Computed values

- Ge at the coincidence interface of Cu(111) with β-Si3N4(0001), one solute atom per 0.50 nm², matched at 9:1 surface cells, rotated by 0°, Si3N4 strained by -0.3% and -0.3%: DFT-PBEsol (remark: not checked against measurements; an idealized interface, with no sites tried inside the Si3N4) minimum segregation energy over all sites, relative to a substitutional site in bulk Cu (negative if bound) -0.28 eV
- Ga-Zn-O in the amorphous phase (Ga:Zn at. ratio 1:5), Zn atom (neighbours O at 1.91, 1.94, 2.21 and 2.21 Å; nearest metal Zn at 2.81 Å; 2.09 Å from the defect) at an O vacancy (charge +1; the missing O was bonded to 4 Zn; nearest metals Zn at 2.0 Å, Zn at 2.0 Å, Zn at 2.1 Å, Zn at 2.2 Å and Zn at 2.8 Å): HSE06 on r2SCAN geometries (remark: not checked against measurements; a learned potential made the glass; it may ionize in a larger cell; the isotropic part lacks core polarization; this form is never the stable one in HSE06) zinc-67 isotropic hyperfine constant 115 MHz, principal ⁶⁷Zn hyperfine coupling constant of smallest magnitude 108 MHz, intermediate-magnitude principal component of the zinc-67 hyperfine interaction 112 MHz, principal value of A(⁶⁷Zn) with the largest magnitude 124 MHz
- a Si dangling bond (backed by two O and one Si) near the interface of SiO2 on Si(001) (model 2), 0.9 Å into the amorphous SiO2 from interface 1, total charge 0, reaction: Si-H + HF → Si-F + H2: RPBE (remark: one path at one site in one model; not checked against measurements) barrier height for the reverse reaction 2.64 eV
- Sb on Sn's site beside a vacancy of S in free-standing monolayer 1T-SnS2: DFT-HSE06 (remark: a lower bound, as the guest's own compounds aren't counted; not checked against measurements) zero-charge defect formation energy, tin-rich growth conditions, solid Sb as reference phase 1.70 eV, zero-charge defect formation energy, sulfur-rich growth conditions, solid Sb as reference phase 1.02 eV